Computed values

Ta2Nb2WB5 in R-3m, on the lattice of Ta2Nb2WC5 | DFT-PBEsol | theoretical band-gap energy 0.00 eV
CdHgS2 in P3m1, #156, (10-10) in-plane biaxial strain of +2.4% | HSE06@PBE | theoretical minimum direct band gap 0.983 eV
stishovite (SiO2) in P42/mnm | vdW-DF-C09 | total energy with respect to the P41212 structure -93.86 meV/atom
HfSn3O8 in C222, #21 | DFT-PBEsol | effective mass of electrons 0.32 mₑ
KNaFe2F7 in Imm2, #44 | PBE+U | length of lattice vector a 7.425 Å | unit-cell edge length b 11.00 Å | c-axis length 7.725 Å
Ge2STe in Cm, at 6 GPa | DFT-PBEsol | theoretical band-gap energy 0.00 eV
Ba2SrTi3O9 in P4/mmm, +1% uniaxial strain along [001] | DFT-PBE | E_strained − E_unstrained 0.920 meV/atom | σ_uniaxial (tensile > 0) 2.267 GPa
YSc2GaN4 in P2/m | DFT-PBE | effective mass of electrons 0.24 mₑ
Mg2CdZnS4 in Cm, #8 | DFT-PBEsol | harmonic mean of the directional hole effective masses 0.500 mₑ | arithmetic mean of the Voigt and Reuss shear moduli 20.06 GPa | Young's modulus E in the Hill approximation 54.41 GPa | isotropic Poisson ratio (VRH) 0.356 | longitudinal sound velocity v_l (polycrystalline) 5.208 km/s
Pb2AlNbO6 in P4/mmm, #123 | DFT-PBE | atomic volume 12.5 Å³/atom
W5Nb in Cmmm, #65 | DFT-r2SCAN | electronic DOS in a window of about ±0.2 eV centered on the Fermi energy 0.383 states/eV per atom
InSbO2Te2 in Cmmm, #65 | MACE-MPA-0 (machine-learned potential) | ΔH_f -0.74 eV atom⁻¹
AuCr2MnO4 in C2/m, #12 | DFT-PBE | ΔH_f -1.36 eV atom⁻¹
K2ClBr in R-3m, +3% uniaxial strain along [11-20], other dimensions held | vdW-DF-cx | minimum optical phonon frequency ω_min at the Γ point (imaginary modes negative) 80.63 1/cm
WTiRu2O8 in P2/m | DFT-PBEsol | atomic volume 10.6 Å³/atom
PbZnSiS4 in R3m, #160, (0001) in-plane biaxial strain of -1% | PBE+D3(BJ) | length of lattice vector a 3.511 Å | c-axis length 42.96 Å | volumetric mass density 4.659 g/cm^3 | average distance from each atom to its closest neighbor 2.407 Å | minimum first-shell coordination distance d_min of Zn 2.229 Å | maximum first-shell bond length around zinc 2.452 Å